Calculated properties

## 7 at.% F-doped silica glass (SiOF) modeled as Si36F8O68, reaction Si-F + H2S → Si-SH + HF of one molecule with one Si-F bond, at one 1.58 Å bond picked as typical, with the attacked Si bonded to F at 1.58, O at 1.60, O at 1.60 and O at 1.62 Å, and the leaving F to 1 Si, in the product
r²SCAN+rVV10 results
remark: the glass is a bond-switching model
Si–S_mol distance at the attacked Si: 2.10 Å

## porous organosilicate glass (SiCOH) with two methyl groups to three Si (modelled as Si27C18O45H54), reaction Si-CH3 + H2S → Si-SH + CH4 of one molecule with one Si-CH3 bond, at one 1.84 Å bond picked for a low transition state, with the attacked Si bonded to 3 O and 1 C, and the leaving C to 3 H and 1 Si at angles of 111°, 111° and 112° to the bond, in the product
r²SCAN+rVV10 results
remark: the glass is a bond-switching model
Si–S_mol distance at the attacked Si: 2.12 Å